Simulation summary

Q: What does optB88-vdW give for LaYNi4Si4 [Cmmm]?
A: The calculated VBM–CBM gap is 0.00 eV.

Task: estimate the r2SCAN result for Ta3NbSn2Se12 (tantalum niobium tin selenide) [P1].
Answer: calculated VBM–CBM gap 0.25 eV

Q: What does mTASK give for monoclinic benzene (C6H6) [P2_1/c] (under biaxial strain of +3% in the (001) plane)?
A: The calculated VBM–CBM gap is 5.78 eV.

Task: estimate the SCAN0 result for Pb2Zn2S3Te [Amm2].
Answer: calculated VBM–CBM gap 1.70 eV